| crystal | space group | case | theory | remark | out-of-plane strain ε⊥ for the (0001) orientation [%] |
|---|---|---|---|---|---|
| hexagonal BN | - | -1% biaxial strain in the (0001) plane | rev-vdW-DF2 | - | -0.159 |
| rhombohedral Sb | R-3m, rhombohedral | -1% biaxial strain in the (0001) plane | DFT (PBEsol) | - | 1.078 |
| Fe2CoMn | R3m, rhombohedral | -1.5% biaxial strain in the (0001) plane | DFT (PBE) | doubtful | -0.520 |
| ordered In1.5Al0.5O3 | R3, rhombohedral | +0.8% biaxial strain in the (0001) plane | DFT (PBE) | - | -0.669 |
| CeC3O6H3 | R3m | -1% biaxial strain in the (0001) plane | DFT (PBEsol) | - | 0.882 |
| ordered RuGe0.25Si0.75 | R3, rhombohedral | +1% biaxial strain in the (0001) plane | DFT (PBEsol) | - | -0.654 |
| Mo3ReS5Se3 | P3m1, trigonal | +1.6% biaxial strain in the (0001) plane | PBE+D3(BJ) | - | -0.558 |
| In3Ga3WO12 | R3 | +1% biaxial strain in the (0001) plane | DFT (PBE) | - | -0.891 |
| ilmenite-type MnSnO3 | R-3, rhombohedral | -3% biaxial strain in the (0001) plane | DFT (PBEsol) | - | 3.411 |
| LiPt2Sn | P6_3/mmc, hexagonal | +0.75% biaxial strain in the (0001) plane | DFT (r2SCAN) | - | -0.847 |
| ordered MoSe1.5Te0.5 | P3m1, trigonal | -0.5% biaxial strain in the (0001) plane | PBE+D3(BJ) | - | 0.208 |
| WC | P63mc | +3.6% biaxial strain in the (0001) plane | DFT (LDA) | - | -2.546 |
| AgAlSSe | R3m | -3% biaxial strain in the (0001) plane | DFT (PBE) | - | 2.898 |
| CsAg3O2 | P-3m1, trigonal | -0.8% biaxial strain in the (0001) plane | DFT (PBE) | - | 0.697 |
| FePSe3 | R-3, rhombohedral | -0.5% biaxial strain in the (0001) plane | PBE+D3(BJ) | doubtful | 0.982 |
| Pb5SiC2 | P3m1, trigonal | +0.75% biaxial strain in the (0001) plane | DFT (PBEsol) | - | -0.400 |
| ordered CuCl0.5Br0.5 | P3m1, trigonal | +0.8% biaxial strain in the (0001) plane | DFT (PBE) | - | -0.726 |
| TiBiFe2O6 | R3 | -2% biaxial strain in the (0001) plane | DFT (PBEsol) | - | 2.614 |
| Ga7Te10 | R32, rhombohedral | +1% biaxial strain in the (0001) plane | DFT (PBE) | - | -0.317 |
| K5AgS3 | P-62m | +1% biaxial strain in the (0001) plane | DFT (PBE) | - | -0.020 |
| α-Co | P6_3/mmc, hexagonal | +1.6% biaxial strain in the (0001) plane | DFT (PBEsol) | - | -0.822 |
| InGaBi2 | R3m | +1.6% biaxial strain in the (0001) plane | DFT (LDA) | - | -1.150 |
| K2PtC2 | P-3m1, trigonal | +1% biaxial strain in the (0001) plane | DFT (PBE) | - | -0.059 |
| K5CuSb2 | R-3m, rhombohedral | -2.4% biaxial strain in the (0001) plane | DFT (PBEsol) | - | 0.495 |
| 2H-WTe2 | P63/mmc | +2.4% biaxial strain in the (0001) plane | rev-vdW-DF2 | - | -1.190 |
| InGaAlSb3 | P3m1 | +1% biaxial strain in the (0001) plane | DFT (PBE) | - | -0.507 |
| ordered AgTa0.5Nb0.5O3 | R3, rhombohedral | +1.5% biaxial strain in the (0001) plane | DFT (PBEsol) | - | -1.633 |
| cinnabar (HgS) | P3221 | -2% biaxial strain in the (0001) plane | PBE+D3(BJ) | - | 1.383 |
| VSnS4 | P3m1, trigonal | -1.5% biaxial strain in the (0001) plane | PBE+D3(BJ) | - | 0.925 |
| In2NP | R3m, rhombohedral | -1% biaxial strain in the (0001) plane | DFT (PBE) | - | 0.586 |
| 15R-SiC | R3m, rhombohedral | +1% biaxial strain in the (0001) plane | DFT (r2SCAN) | - | -0.174 |
| GeSi3C3Sn | P3m1, trigonal | +3% biaxial strain in the (0001) plane | DFT (PBEsol) | - | -1.390 |